Co$_3$InAu$_2$Ni$_{10}$ in Pmmm
functional: GGA-PBEsol
mean bond length at the Co site for 12-fold coordination: 2.541 Å

Ni4Fe4CoPd5 in Pm
functional: GGA-PBEsol
mean bond length at the Co site for 12-fold coordination: 2.615 Å
mean bond length at the Pd site for 12-fold coordination: 2.635 Å

Fe5MnCoNi5 in Cm
functional: GGA-PBEsol
mean bond length at the Co site for 12-fold coordination: 2.484 Å
mean bond length at the Mn site for 12-fold coordination: 2.501 Å

Ni$_6$Pt$_2$CoCu$_5$ in Cm
functional: GGA-PBEsol
mean bond length at the Co site for 12-fold coordination: 2.552 Å
mean bond length at the Pt site for 12-fold coordination: 2.573 Å

Ni$_6$Pt$_2$Co$_3$Fe in Immm
functional: r²SCAN
mean bond length at the Co site for 12-fold coordination: 2.543 Å

IrCoTi$_2$Ge$_2$ in Pmc2$_1$
functional: r²SCAN
mean bond length at the Co site for 12-fold coordination: 2.704 Å

MnFeCo4Ni4 in Pmm2
functional: GGA-PBEsol
remark: doubtful
mean bond length at the Co site for 12-fold coordination: 2.451 Å

Ni$_{12}$Co$_2$Mn in C2/m
functional: r²SCAN
mean bond length at the Co site for 12-fold coordination: 2.483 Å
mean bond length at the Mn site for 12-fold coordination: 2.487 Å

TaMoRuCo2Rh3 in Pm, #6
functional: r²SCAN
mean bond length at the Co site for 12-fold coordination: 2.659 Å
mean bond length at the Rh site for 12-fold coordination: 2.666 Å

Ni$_{16}$Fe$_6$CoMn in Cmmm
functional: r²SCAN
mean bond length at the Co site for 12-fold coordination: 2.501 Å

Co$_5$AlNb$_2$ in C222
functional: r²SCAN
mean bond length at the Co site for 12-fold coordination: 2.621 Å

Ni6Co4CuAl in Imm2
functional: GGA-PBEsol
mean bond length at the Co site for 12-fold coordination: 2.463 Å